Calculated properties

| crystal | system | functional | remark | result |
|---|---|---|---|---|
| short-circuited Al(111)/wurtzite Al₀.₆₇Sc₀.₃₃N(0001)/Al(111) capacitor | 8 cation planes thick, ordered alloy with zigzag chains of the rarer cation, fcc Al strained to fit the film, abrupt single-domain model, polarized from bottom to top, with one N vacancy in the layer of cation plane 4 from the bottom, one per 55 Å², neutral cell | RPBE on r2SCAN+rVV10 geometries | not checked against measurements; an electrode reconstructed | uncorrected energy cost of creating a vacancy, taking N₂ at 0 K as the reference state 3.93 eV |
| ferroelectric Pca2_1 Hf₀.₅Zr₀.₅O₂(111) film sandwiched between Ru(0001) electrodes under short-circuit conditions | 6 cation planes thick, ordered alloy, hcp Ru strained to fit the film, abrupt single-domain model, polarization counted from cubic fluorite, polarized from bottom to top, with one O vacancy just above cation plane 1 from the bottom (by its place in the cubic fluorite), on a site that is fourfold in the bulk, one per 45 Å², neutral cell | r2SCAN+rVV10 | not checked against measurements; includes a local reversal of the film's polarization | uncorrected energy cost of creating a vacancy, taking O₂ at 0 K as the reference state 5.00 eV |